Calculations on an ordered alloy with Hf substituting for 1 of 16 Cu atoms in Cu (Fm-3m, cubic) (neutral Cu15Hf cell of symmetry Im-3m, in tension along [110], other stresses relaxed) with r2SCAN yield a d(Cu–Cu) (most elongated Cu–Cu bond, tensile strain ε = 0%) of 2.517 Å, a d(Cu–Cu) (most elongated Cu–Cu bond, tensile strain ε = 1%) of 2.549 Å, a d(Cu–Cu) (most elongated Cu–Cu bond, tensile strain ε = 2.5%) of 2.599 Å, a d(Cu–Cu) (most elongated Cu–Cu bond, tensile strain ε = 3.8%) of 2.641 Å, a d(Cu–Cu) (most elongated Cu–Cu bond, tensile strain ε = 4.4%) of 2.662 Å and a d(Cu–Cu) (most elongated Cu–Cu bond, tensile strain ε = 5%) of 2.684 Å.